Calculated properties

Task: estimate the r2SCAN shifted to the HSE06 gap result for Rh2 S3 [R-3c].
Answer: calculated excess of the optical onset over the energy gap 0.20 eV, absorption threshold for vertical transitions at α = 10 μm⁻¹ 1.79 eV, optical absorption coefficient for vertical transitions at a wavelength of 589 nm 43 per μm and photovoltaic efficiency limit of a 0.5 μm film from direct optical transitions 26.7 %

Task: estimate the r2SCAN+U shifted to the HSE06 gap result for CdNiGa4O8 [R3m].
Answer: calculated excess of the optical onset over the energy gap 0.67 eV, absorption threshold for vertical transitions at α = 10 μm⁻¹ 4.80 eV, optical absorption coefficient for vertical transitions at a wavelength of 589 nm 0.00 per μm and photovoltaic efficiency limit of a 0.5 μm film from direct optical transitions 2.9 %

Task: estimate the r2SCAN+rVV10 shifted to the HSE06 gap result for Tl5PS4F2 [Amm2].
Answer: calculated excess of the optical onset over the energy gap 0.29 eV, absorption threshold for vertical transitions at α = 10 μm⁻¹ 2.86 eV, optical absorption coefficient for vertical transitions at a wavelength of 589 nm 0.00 per μm and photovoltaic efficiency limit of a 0.5 μm film from direct optical transitions 11.0 %

Task: estimate the r2SCAN shifted to the HSE06 gap result for La2 Mn2 O3 Se2 [I4/mmm].
Answer: calculated excess of the optical onset over the energy gap 0.58 eV, absorption threshold for vertical transitions at α = 10 μm⁻¹ 3.53 eV, optical absorption coefficient for vertical transitions at a wavelength of 589 nm 0.00 per μm and photovoltaic efficiency limit of a 0.5 μm film from direct optical transitions 2.6 %

Task: estimate the r2SCAN+rVV10 shifted to the HSE06 gap result for C₁₈H₁₄N₄O₂S [P-1].
Answer: calculated excess of the optical onset over the energy gap 0.02 eV, absorption threshold for vertical transitions at α = 10 μm⁻¹ 3.04 eV, optical absorption coefficient for vertical transitions at a wavelength of 589 nm 0.00 per μm and photovoltaic efficiency limit of a 0.5 μm film from direct optical transitions 15.3 %

Task: estimate the r2SCAN+rVV10 shifted to the HSE06 gap result for Cl2 Cs1 I1 Sn1 [P2₁/m].
Answer: calculated excess of the optical onset over the energy gap 0.14 eV, absorption threshold for vertical transitions at α = 10 μm⁻¹ 3.16 eV, optical absorption coefficient for vertical transitions at a wavelength of 589 nm 0.00 per μm and photovoltaic efficiency limit of a 0.5 μm film from direct optical transitions 3.6 %

Q: What does r2SCAN+rVV10 shifted to the HSE06 gap give for Tl3Mg2USe6 [C2/m]?
A: The calculated excess of the optical onset over the energy gap is 0.29 eV, the absorption threshold for vertical transitions at α = 10 μm⁻¹ is 2.06 eV, the optical absorption coefficient for vertical transitions at a wavelength of 589 nm is 11 per μm and the photovoltaic efficiency limit of a 0.5 μm film from direct optical transitions is 20.4 %.

Q: What does r2SCAN+rVV10 shifted to the HSE06 gap give for Ce1 K1 Na1 Se3 [P2₁/m]?
A: The calculated excess of the optical onset over the energy gap is 0.29 eV, the absorption threshold for vertical transitions at α = 10 μm⁻¹ is 2.21 eV, the optical absorption coefficient for vertical transitions at a wavelength of 589 nm is 5.5 per μm and the photovoltaic efficiency limit of a 0.5 μm film from direct optical transitions is 20.4 %.